Simulation summary

When a C atom (in a molecule with no bond to the surface; bonded to 3 H and C; one of 6 alike) of intact adsorbed SiH2(NHtBu)2 on OH-terminated α-cristobalite SiO2(101) bearing 4.9 single Si–OH groups per square nanometer (adsorbed at an areal density of 0.61/nm²) is calculated with r2SCAN ΔSCF on r2SCAN+rVV10 geometries (remark: not checked against measurements), the core-level C 1s binding-energy shift (relative to C bonded to 3 H and C in gaseous SiH2(NHtBu)2) is 0.24 eV, the initial-state part of the C 1s shift (relative to C bonded to 3 H and C in gaseous SiH2(NHtBu)2) is 0.81 eV and the final-state (screening) part of the C 1s shift (relative to C bonded to 3 H and C in gaseous SiH2(NHtBu)2) is -0.57 eV.